Calculations on the reaction SiH2I2* → SiHI2* + H* on Cu(111) with optB88-vdW//rev-vdW-DF2 (remark: the same calculation in rev-vdW-DF2 missed its lab check; the barrier may be far too high, as the path may not begin at the reactant's lowest pose; it probably has a faster way to split; only an estimate, as no saddle converged; a reactant or product has no intact minimum) yield a saddle-point energy with respect to the gaseous reactant of -1.38 eV.
With rev-vdW-DF2, we obtain for dissociation of adsorbed SiH$_2$I$_2$ into SiH$_2$I* and I* on Si-terminated NbSi$_2$(10$\bar{1}$2) (remark: this method missed its lab check; it probably has a faster way to split) a saddle-point energy with respect to the gaseous reactant of -1.55 eV.
Calculations on the reaction Ru(acac)2(CO)2* → Ru(acac)(CO)2* + acac* on Ru(0001) precovered with 7.5 H per nm² (1.59 nm² cell, acac: acetylacetonate) with RPBE//rev-vdW-DF2 (remark: any barrier to entering the layer is left out; the saddle is mainly another motion than the bond's breaking) yield a saddle-point energy with respect to the gaseous reactant of 1.55 eV.
Calculations on the elementary step SiCl$_3$OC(CH$_3$)(CHC(CH$_3$)(O))* → SiCl$_2$OC(CH$_3$)(CHC(CH$_3$)(O))* + Cl* over the Ni/Si-terminated NiSi(111) slab with rev-vdW-DF2 (remark: this method missed its lab check; the saddle is mainly another motion than the bond's breaking) yield a saddle-point energy with respect to the gaseous reactant of -1.21 eV.
Calculations on the reaction TiI4* → TiI3* + I* on Si-terminated C54-TiSi2(111) precovered with 10.3 Cl per nm² (1.36 nm² cell) with RPBE//rev-vdW-DF2 (remark: the layer has a lower arrangement that the search missed; the surface itself rearranges; counts from the reactant's rearranged layer; the top may be too high, as its layer is in a higher form than the reactant's; may include a further rebuilding of the surface) yield a saddle-point energy with respect to the gaseous reactant of 2.12 eV.
Calculations on *W(CH$_3$)$_6$ → *W(CH$_2$)(CH$_3$)$_5$ + *H on t-WSi$_2$(112) (tetragonal phase, Si-terminated) with RPBE//rev-vdW-DF2 (remark: only an estimate, as no saddle converged) yield a saddle-point energy with respect to the gaseous reactant of 1.49 eV.
With rev-vdW-DF2, we obtain for the reaction H2O* → OH* + H* on Ir(111) precovered with 5.8 O per nm² (1.03 nm² cell) (remark: this method missed its lab check on clean surfaces' barriers; any barrier to entering the layer is left out) a saddle-point energy with respect to the gaseous reactant of 0.28 eV.
With optB88-vdW//rev-vdW-DF2, we obtain for the reaction Cu(acac)2* → Cu(acac)* + acac* on Al-terminated θ-CuAl2(001) precovered with 10.9 O per nm² (1.83 nm² cell, acac: acetylacetonate) (remark: the same calculation in rev-vdW-DF2 missed its lab check on clean surfaces' barriers; the layer has a lower arrangement that the search missed; the surface itself rearranges; counts from the reactant's rearranged layer; the top may be too high, as its layer is in a higher form than the reactant's; only an estimate, as no saddle converged; further bonds break past the saddle; the top lies below the separated reactants or products) a saddle-point energy with respect to the gaseous reactant of -4.75 eV.
With optB88-vdW//rev-vdW-DF2, we obtain for the dissociation of adsorbed HCOOH into adsorbed HCOO and H on CO-precovered Rh(111) (9.9 CO per nm²) (1.01 nm² surface supercell) (remark: the same calculation in rev-vdW-DF2 missed its lab check on clean surfaces' barriers; the barrier may be too high, as the path starts above the reactants' lowest state; any barrier to entering the layer is left out) a saddle-point energy with respect to the gaseous reactant of 0.00 eV.
With RPBE//rev-vdW-DF2, we obtain for the reaction HCN* → CH* + N* on Si-terminated tetragonal MoSi2(112) precovered with 16.9 Si per nm² (1.24 nm² cell) (remark: the layer has a lower arrangement that the search missed; the barrier may be too high, as the path starts above the reactants' lowest state; the surface itself rearranges; counts from the reactant's rearranged layer; the top may be too high, as its layer is in a higher form than the reactant's) a saddle-point energy with respect to the gaseous reactant of 0.05 eV and a transition-state destabilisation relative to the clean surface, both energies referenced to the gas (positive = less stable) of -0.12 eV.
With optB88-vdW//rev-vdW-DF2, we obtain for cleavage of a bond to I in SiI$_3$N(C(CH$_3$)(NCH$_3$))(CH$_3$)* forming SiI$_2$N(C(CH$_3$)(NCH$_3$))(CH$_3$)* and I* on δ-Ni$_2$Si(100) with Ni termination (lattice constants b < a < c) (remark: the same calculation in rev-vdW-DF2 missed its lab check) a saddle-point energy with respect to the gaseous reactant of -1.95 eV.
Calculations on the elementary step SiH$_4$* → SiH$_3$* + H* on O-covered Mo(110) with 10.7 preadsorbed O atoms per nm² (1.12 nm² surface supercell) with optB88-vdW//rev-vdW-DF2 (remark: the same calculation in rev-vdW-DF2 missed its lab check on clean surfaces' barriers; the layer has a lower arrangement that the search missed; any barrier to entering the layer is left out) yield a saddle-point energy with respect to the gaseous reactant of -0.17 eV.
With optB88-vdW//rev-vdW-DF2, we obtain for the reaction N2H4* → NH2NH* + H* on Hf/N-terminated HfN(100) (remark: the same calculation in rev-vdW-DF2 missed its lab check; the barrier may be too low, as DFT didn't follow the whole path) a saddle-point energy with respect to the gaseous reactant of -0.79 eV.
Calculations on the elementary step SiH$_3$OC(CH$_3$)(CHC(CH$_3$)(O))* → SiH$_2$OC(CH$_3$)(CHC(CH$_3$)(O))* + H* over the Pt(111) slab with rev-vdW-DF2 (remark: this method missed its lab check; it probably has a faster way to split; the saddle is mainly another motion than the bond's breaking) yield a saddle-point energy with respect to the gaseous reactant of -1.20 eV.
With RPBE//rev-vdW-DF2, we obtain for Si$_2$H$_6$* decomposition to 2 SiH$_3$* over Si-terminated IrSi(011) in the b < a < c axis convention (remark: it probably has a faster way to split; only an estimate, as no saddle converged; further bonds break past the saddle) a saddle-point energy with respect to the gaseous reactant of 1.04 eV.
Calculations on the reaction Al(CH2CHCH2)(N(CH3)2)2* → Al(N(CH3)2)2* + CH2CHCH2* on Al/Co-terminated CoAl(110) with r2SCAN+rVV10//rev-vdW-DF2 (remark: the same calculation in rev-vdW-DF2 missed its lab check; the slab's lower magnetic state isn't used) yield a saddle-point energy with respect to the gaseous reactant of -3.42 eV.
Calculations on the formation of surface-bound Al(CH$_3$)$_2$ and acac fragments from Al(acac)(CH$_3$)$_2$ adsorbed on the Al/Ir-terminated (110) facet of IrAl (acac: acetylacetonate) with optB88-vdW//rev-vdW-DF2 (remark: the same calculation in rev-vdW-DF2 missed its lab check; the saddle has no imaginary mode on a rigid slab; the barrier may be far too high, as the path may not begin at the reactant's lowest pose; DFT didn't follow the whole path) yield a saddle-point energy with respect to the gaseous reactant of -0.42 eV.
Calculations on the bond-breaking step that turns adsorbed C$_2$H$_6$ into adsorbed C$_2$H$_5$ plus hydrogen adatom on Co/Si-terminated CoSi(100) with RPBE//rev-vdW-DF2 yield a saddle-point energy with respect to the gaseous reactant of 0.99 eV.
Calculations on dissociation of adsorbed cyclo[CH$_2$CH$_2$CH$_2$CHCH] into cyclo[CH$_2$CH$_2$CHCHCH]* and H* on Co(0001) with RPBE//rev-vdW-DF2 yield a saddle-point energy with respect to the gaseous reactant of 0.82 eV.
With optB88-vdW//rev-vdW-DF2, we obtain for the reaction SiH3OC(CH3)(CHC(CH3)(O))* → SiH2OC(CH3)(CHC(CH3)(O))* + H* on Si-terminated MnP-type RhSi(011) (axes b < a < c) (remark: the same calculation in rev-vdW-DF2 missed its lab check; the saddle is mainly another motion than the bond's breaking) a saddle-point energy with respect to the gaseous reactant of -2.02 eV.
With RPBE//rev-vdW-DF2, we obtain for the reaction Ni(PF3)4* → Ni(PF3)3* + PF3* on Al/Ni-terminated NiAl(110) precovered with 4.9 Al(CH3) per nm² (1.64 nm² surface supercell) (remark: any barrier to entering the layer is left out; only an estimate, as no saddle converged) a saddle-point energy with respect to the gaseous reactant of 2.24 eV.
Calculations on the reaction SiH2Cl2* → SiH2Cl* + Cl* on Si-terminated CoSi2(111) precovered with 6.3 CH2CHCH2 per nm² (1.12 nm² surface supercell) with optB88-vdW//rev-vdW-DF2 (remark: the same calculation in rev-vdW-DF2 missed its lab check on clean surfaces' barriers; the layer rearranges into a higher form than its reference, and a lower one may exist; the search may have missed a lower arrangement of the layer; only an estimate, as no saddle converged) yield a saddle-point energy with respect to the gaseous reactant of 6.45 eV.